Relaxed structures from a DFT study of the reaction Ta(NMe2)5 → Ta(NMe2)4* + NMe2* (dissociative adsorption) on bare Al(111)

They can include metastable forms and reference structures, such as a clean host or a free molecule. Learned potentials proposed many of the starting structures, and made any amorphous part.

A slab (Al64C10H30N5Ta), relaxed in r2SCAN+rVV10 with the first 32 atoms held:
110
Lattice="11.281 0 0 -5.6405 9.7696 0 0 0 30" pbc="T T F"
Al 0 1.628 6
Al 2.82 1.628 6
Al 5.641 1.628 6
Al 8.461 1.628 6
Al -1.41 4.071 6
Al 1.41 4.071 6
Al 4.23 4.071 6
Al 7.051 4.071 6
Al -2.82 6.513 6
Al 0 6.513 6
Al 2.82 6.513 6
Al 5.641 6.513 6
Al -4.23 8.956 6
Al -1.41 8.956 6
Al 1.41 8.956 6
Al 4.23 8.956 6
Al 1.41 0.814 8.303
Al 4.23 0.814 8.303
Al 7.051 0.814 8.303
Al 9.871 0.814 8.303
Al 0 3.257 8.303
Al 2.82 3.257 8.303
Al 5.64 3.257 8.303
Al 8.461 3.257 8.303
Al -1.41 5.699 8.303
Al 1.41 5.699 8.303
Al 4.23 5.699 8.303
Al 7.051 5.699 8.303
Al -2.82 8.141 8.303
Al 0 8.141 8.303
Al 2.82 8.141 8.303
Al 5.641 8.141 8.303
Al 8.459 0 10.591
Al 1.41 2.442 10.571
Al 4.234 2.444 10.582
Al 7.053 2.443 10.589
Al 9.866 2.444 10.584
Al -0.003 4.888 10.58
Al 2.823 4.889 10.579
Al 5.643 4.887 10.591
Al 8.459 4.886 10.592
Al -1.411 7.324 10.589
Al 1.411 7.328 10.592
Al 4.231 7.326 10.59
Al 7.05 7.323 10.588
Al -2.819 9.767 10.576
Al 0.004 9.768 10.581
Al 5.638 9.766 10.577
Al -0.002 1.629 12.876
Al 2.819 1.628 12.887
Al 5.642 1.627 12.893
Al 8.46 1.63 12.914
Al -1.412 4.072 12.902
Al 1.41 4.069 12.872
Al 4.23 4.072 12.898
Al 7.048 4.071 12.912
Al -2.821 6.514 12.915
Al 0 6.514 12.909
Al 2.821 6.515 12.907
Al 5.64 6.513 12.915
Al -4.23 8.952 12.883
Al -1.409 8.954 12.89
Al 1.41 8.956 12.912
Al 4.228 8.955 12.902
H 1.39 4.067 15.392
H 1.168 0.695 15.803
H 4.834 1.968 15.8
H -1.734 9.488 15.77
H 10.707 0.551 16.089
H -0.783 3.212 16.069
H 6.095 8.883 16.169
C 0.415 0.187 16.412
C 1.61 4.191 16.473
H 2.695 4.178 16.589
H 1.245 5.197 16.738
C 4.737 1.952 16.897
C -1.861 9.533 16.865
C -0.46 3.244 17.124
H -2.726 8.925 17.127
H 4.623 2.978 17.245
N 0.978 3.144 17.231
N 3.605 1.137 17.301
H 5.676 1.55 17.302
H -0.964 9.084 17.314
H -0.833 4.196 17.536
H -0.948 2.428 17.657
N 0.649 0.412 17.825
H 9.901 0.063 18.291
Ta 2.048 1.805 18.336
H 5.31 8.426 18.478
C 5.268 9.519 18.605
H 1.373 4.898 18.984
H 3.021 5.556 19.076
N 2.868 3.451 19.219
H -3.139 8.815 19.417
C 2.344 4.776 19.459
H 4.855 3.99 19.682
H 5.383 9.751 19.662
H 4.499 2.259 19.829
C 4.09 3.259 19.984
N 2.018 0.949 20.17
C -3.365 9.306 20.364
H 2.225 4.967 20.537
H -4.22 8.782 20.815
H -2.507 9.16 21.036
H 3.921 3.392 21.062
H 1.529 2.654 21.287
C 1.651 1.578 21.418
H 0.706 1.175 21.815
H 2.416 1.407 22.19

A slab (Al64C10H30N5Ta), relaxed in r2SCAN+rVV10 with the first 32 atoms held:
110
Lattice="11.281 0 0 -5.6405 9.7696 0 0 0 30" pbc="T T F"
Al 0 1.628 6
Al 2.82 1.628 6
Al 5.64 1.628 6
Al 8.461 1.628 6
Al -1.41 4.071 6
Al 1.41 4.071 6
Al 4.23 4.071 6
Al 7.051 4.071 6
Al -2.82 6.513 6
Al 0 6.513 6
Al 2.82 6.513 6
Al 5.64 6.513 6
Al -4.23 8.956 6
Al -1.41 8.956 6
Al 1.41 8.956 6
Al 4.23 8.956 6
Al 1.41 0.814 8.303
Al 4.23 0.814 8.303
Al 7.051 0.814 8.303
Al 9.871 0.814 8.303
Al 0 3.257 8.303
Al 2.82 3.257 8.303
Al 5.64 3.257 8.303
Al 8.461 3.257 8.303
Al -1.41 5.699 8.303
Al 1.41 5.699 8.303
Al 4.23 5.699 8.303
Al 7.051 5.699 8.303
Al -2.82 8.141 8.303
Al 0 8.141 8.303
Al 2.82 8.141 8.303
Al 5.64 8.141 8.303
Al 2.821 0.001 10.579
Al 8.46 0.001 10.592
Al 1.411 2.443 10.58
Al 4.229 2.441 10.576
Al 7.053 2.443 10.587
Al 9.867 2.444 10.582
Al -2.82 4.883 10.591
Al -0.002 4.889 10.588
Al 2.819 4.889 10.576
Al 5.644 4.886 10.583
Al -1.408 7.325 10.588
Al 1.408 7.328 10.592
Al 4.229 7.329 10.591
Al 7.05 7.324 10.58
Al 0.001 9.767 10.58
Al 5.635 9.768 10.575
Al 0 1.628 12.877
Al 2.819 1.629 12.909
Al 5.639 1.628 12.882
Al 8.462 1.626 12.911
Al -1.409 4.07 12.905
Al 1.411 4.075 12.886
Al 4.232 4.069 12.873
Al 7.052 4.066 12.91
Al -2.819 6.509 12.901
Al 0 6.514 12.92
Al 2.822 6.516 12.905
Al 5.642 6.511 12.904
Al -4.234 8.958 12.872
Al -1.415 8.954 12.89
Al 1.408 8.955 12.907
Al 4.23 8.956 12.913
H 3.702 4.429 15.546
H -3.72 8.434 15.542
H 4.766 0.166 15.849
H 0.898 2.925 15.847
H 6.01 1.427 15.884
H -0.361 1.679 15.881
H 4.828 3.225 16.198
H -4.834 9.646 16.199
C 5.482 0.673 16.497
C 0.173 2.429 16.494
C 4.114 3.997 16.477
C -4.122 8.872 16.474
H 1.723 4.988 16.637
H -1.724 7.883 16.603
H -0.585 3.169 16.796
H 0.607 9.713 16.807
H 4.654 4.816 16.976
H 6.619 8.059 16.982
N 3.053 3.473 17.31
N -3.05 9.394 17.296
C -2.109 8.312 17.543
N 4.819 1.273 17.628
N 0.825 1.826 17.629
C 2.114 4.553 17.571
H 10.6 0.35 17.899
H 6.316 2.756 17.899
Ta 2.822 1.546 17.96
H 2.616 5.368 18.111
H -2.608 7.494 18.082
H -1.26 8.652 18.133
H 1.268 4.209 18.164
C -0.152 1.139 18.456
C 5.788 1.969 18.458
H 6.552 1.271 18.829
H -0.917 1.843 18.817
H 0.326 0.677 19.321
H 5.301 2.435 19.316
N 2.82 1.538 19.931
H 2.153 3.521 20.118
H -2.152 9.325 20.101
C 3.214 0.399 20.733
C 2.423 2.67 20.743
H 2.394 0.078 21.391
H 4.074 0.645 21.371
H 1.558 2.42 21.373
H 3.239 2.983 21.408
